Calculated properties

TASK gives the oxygen vacancy after addition of 2 H in the near-interface region of Al2O3 (amorphous) on In2O3(001) (bixbyite) (5.2 angstroms inside the Al2O3 (amorphous) from interface 1) (remark: one site in one model; the passivant doesn't stay bonded at the defect; includes a wider rearrangement of the stack; the same calculation in HSE06 missed its lab check) an ε(+4/+2) relative to the valence band maximum of bixbyite In2O3 of 1.67 eV.